Computed values

Q: What does DFT (PBEsol) give for InPu2Rh2 (space group P4/mbm, tetragonal) (+4.5% shear, axes [110] and [001])?
A: The density of states N(E) averaged over approximately EF ± 0.2 eV is 2.694 states/eV per atom, the spin polarization around the Fermi energy is 82.53 %, the maximum atom-resolved spin moment is 4.571 Bohr magnetons, the strain energy Es is 4.225 meV per atom and the stress in shear is 1.530 GPa.

Task: estimate the r2SCAN meta-GGA result for Mg4Mn3S6Se (space group R3m, rhombohedral).
Answer: directionally averaged hole effective mass (harmonic mean) 0.660 m0 and maximum atom-resolved spin moment 4.459 Bohr magnetons

Q: What does r2SCAN meta-GGA give for AgCuS3 (space group C2, monoclinic)?
A: The average S-site bond length (first coordination sphere) is 2.337 Å.

Q: What does HSE06+D3 give for Ga2STe (space group P-3m1, trigonal) (-1.6% uniaxial strain parallel to [1-100])?
A: The average Poisson strain is 0.300 %.

Task: estimate the r2SCAN meta-GGA result for Ti3Mo2C2N3 (space group R3m).
Answer: ΔHf -1.01 eV/atom

Q: What does WC give for LiLa2FeO6 (space group R-3) (-1.5% uniaxial strain along [0001]) (remark: not the ground state)?
A: The magnetization M is 0.30 μB per atom.

Task: estimate the r2SCAN meta-GGA result for pyrochlore Sc2Si2O7 (space group Fd-3m).
Answer: me* 1.81 m0

Q: What does r2SCAN+D3(BJ) give for Se5Te3W4 (space group P3m1, trigonal) (under biaxial strain of +2% in the (0001) plane)?
A: The computed energy gap is 0.00 eV.

Task: estimate the DD-r2SCANH result for Ag2NbO4Tl (space group I-42m, tetragonal) (constrained to the Na2TlNbO4 lattice).
Answer: computed energy gap 3.77 eV

Task: estimate the DFT-LDA result for MgCoNi3O8 (space group R-3m).
Answer: density of states N(E) averaged over approximately EF ± 0.4 eV 0.690 states/eV per atom

Task: estimate the r2SCAN meta-GGA result for CdHg3Te7Zn3 (space group R3m, rhombohedral).
Answer: mean atomic volume 32.4 Å³/atom

Task: estimate the HSE06 hybrid DFT result for AuCd6 (space group R-3, rhombohedral) (remark: without LO-TO splitting).
Answer: highest-frequency Γ mode without LO–TO splitting 134 1/cm

Task: estimate the r2SCANh result for CdCs2Se3SnTe (space group Cmc21, orthorhombic).
Answer: computed energy gap 2.62 eV

Q: What does HSE12s give for O5Ti4 (space group I4/m, tetragonal) (under biaxial strain of -1% in the (001) plane)?
A: The density of states N(E) averaged over approximately EF ± 0.2 eV is 0.201 states/eV per atom, the strain energy Es is 3.358 meV per atom and the mean biaxial stress (tension positive) is -5.567 GPa.

Q: What does MACE-MPA-0 (machine-learned potential) give for SnSi4CGe4 (space group I-4m2) (+6.75% shear strain between [110] and [001])?
A: The strain energy Es is 8.026 meV per atom and the stress in shear is 1.955 GPa.

Q: What does r2SCAN+D3(BJ) give for NbSnTe4 (space group C2/m, monoclinic)?
A: The density of states N(E) averaged over approximately EF ± 0.2 eV is 0.401 states/eV per atom.